DFT results

r2SCAN+rVV10 predicts that Pbcn-phase Hf0.5Zr0.5O2 with Y and W substituting 6.25% and 3.12% of the cations, respectively (zero external stress, random alloy modelled by one Zr15Hf14Y2WO64 SQS) (remark: not checked against measurements) has a smallest pseudocubic lattice constant of 4.978 Å, an intermediate pseudocubic lattice constant of 5.207 Å and a longest pseudocubic lattice constant of 5.686 Å.
r2SCAN ΔSCF on r2SCAN+rVV10 geometries gives a Si atom (in ClH2Si; bonded to 2 H and Cl, and to 4 Cu of the surface) of the adsorbed product of the step SiH2Cl2 → SiH2Cl* + Cl* on pristine Cu(100) (adsorbed at an areal density of 0.99/nm²) (remark: not checked against measurements; the product may have lower forms) a work-function-corrected Si 2p3/2 BE shift (adsorbate-free surface Φ added) relative to Si coordinated by 2 H and 2 Cl in gas-phase SiH2Cl2 of -3.74 eV, a Si 2p3/2 core-level shift excluding final-state screening (vs. Si coordinated to 2 H and 2 Cl in SiH2Cl2 gas, adsorbate-free substrate work function added) of -0.29 eV and a final-state (screening) part of the Si 2p3/2 shift (relative to Si bonded to 2 H and 2 Cl in gaseous SiH2Cl2, after adding the adsorbate-free surface's work function) of -3.45 eV.
rev-vdW-DF2//r2SCAN+rVV10 gives the reaction OH(surface) + HCl(g) → Cl(surface) + H2O(g) on GaN(10-10) with 1.0 × 10¹⁴ OH cm⁻² replaced by Cl, starting from one OH per top Ga and one H per top N (surface area of 0.99 nm² per cell) (remark: not checked against measurements) a ΔEr averaged over coverage from 0 to this value of -0.53 eV.
r²SCAN gives the 12 non-hydroxyl O atoms (those within 4 Å of the defect) at interstitial H (charge -1; as a hydroxyl; nearest metals In at 2.6 Å, In at 2.7 Å, In at 2.8 Å, In at 2.8 Å and In at 2.9 Å) in a-In2O3 (remark: not checked against measurements; a learned potential made the glass; metals trap two of the electrons, and in HSE06 such forms are almost never as stable as charge +1; includes a lasting rearrangement of the glass; without the cell's charged background, about 0.2 eV higher per unit of positive charge) an average O 1s XPS binding-energy shift (initial-state approximation, referenced to the same atoms without the defect) of -0.07 eV.
LAK on r2SCAN geometries predicts that InSb (F-43m) at a substitutional Ge doping level of 4.5×10²⁰ cm⁻³ (In-site dopant fraction x = 3.12%) (ordered doping with neutral centers, lattice parameters constrained to undoped r2SCAN+rVV10 values, excluding spin-orbit coupling) (remark: the same calculation in HSE06 missed its lab check; the sampled k-points may miss some valleys) has a blue shift of the absorption edge of the undoped host at the same electron concentration in jellium of 0.930 eV, an electron optical mass in the jellium-doped pure host at equal carrier density of 0.185 m0 and an unscreened plasma frequency of the undoped host with the same number of electrons in a jellium background of 1.83 eV.
DD-PBE0 on HSE06 geometries gives the F_O–H_i complex in cubic Y2O3 (charge -1, spin 1/2, about C1 symmetry, nucleus: Y with 6 O at 2.24 to 2.38 Å, 3.66 Å from the atom with the most spin) (remark: hardly checked against measurements for such a metal; the orbital term is left out, and may be large; the isotropic part lacks core polarization) an A_iso(⁸⁹Y) of -24.0 MHz and an Y-89 axial HFCC b (A∥ = a_iso + 2b) of -3.15 MHz.
PBEsol on HSE06 geometries predicts that the point defect Hg_Al in sapphire (Al2O3) (charge state 0, total spin 1/2, approximate point group C1) has a net spin magnetization summed over all Al sites of 0.00 electrons, a net spin magnetization summed over all Hg sites of 0.23 electrons and a net spin magnetization summed over all O sites of 0.78 electrons.
one-shot HSE06 on r2SCAN+rVV10 orbitals and geometries gives a vacuum-separated HfO2 (101) slab containing 8 cation planes and constructed from the tetragonal structure (space group P42/nmc) (4 adsorbed H2O per face per 45 Å² surface unit cell, indices based on a 3.6 × 3.6 × 5.2 Å unit cell) (remark: this method missed its lab check; it may have no barrier to the lower form; sensitive to the arrangement of H; only metastable; the k-mesh can miss a band edge) an IP (bulk VBM, average of both sides) of 6.40 eV.
HISS predicts that substitutional P on the Si site with added H near the Si3N4/Si(001) interface (Si side of interface 1, d = 9.3 Å) (remark: one site in one model; shallow levels aren't counted; the passivant doesn't stay bonded at the defect; its depth differs with its charge) has an equilibrium charge state at EF = E_VBM of Si of 2 e and a stable charge q with the Fermi energy at the bottom of the Si conduction band of 0.00 e.
r2SCAN ΔSCF on HSE06 geometries predicts that an O atom (bonded to 1 Al at 1.81 Å, 1 Ga at 1.97 Å and 1 In at 2.15 Å; 5.0 Å from the defect's centre; 0.2 Å into the amorphous Al2O3 from the interface) at an O vacancy (charge +2; at the interface) in a stack of overlayer of Al2O3 on (001)-oriented In0.5Ga0.5As terminated by cations (remark: atoms' shifts narrowly missed their lab check; one small model of the interface; the alloy is an ordered stand-in; not converged with the cell's size) has an O 1s binding energy shift relative to the average inside the defect-free amorphous Al2O3 of -0.32 eV.
HSE06 predicts that the point defect N_O in sinoite (Si2N2O) (total spin moment of 2 μB in the +1 charge state and 1 μB in the 0 charge state, with a metastable structure in the 0 charge state) (remark: from an extrapolated curve; such values missed their lab check) has an energy released on relaxing charge state +1 from the equilibrium geometry of charge state 0 to its own of 0.86 eV and a Huang–Rhys factor for lattice relaxation after the charge-state change 0 → +1, evaluated in charge state +1 of 16.
ωB97X-D3(BJ) gives the gas-phase ligand exchange PtH(CH3)2Cp + AlH3 → PtH2(CH3)Cp + AlH2(CH3) an entropy change at 298 K and 1 bar from the separated reactants to the singlet activated complex of step 2 of 2 of -168.3 J/(mol K) and a zero-point energy contribution to the transition-state enthalpy relative to the separated reactants (singlet pathway, step 2 of 2) of 9.6 kJ mol⁻¹.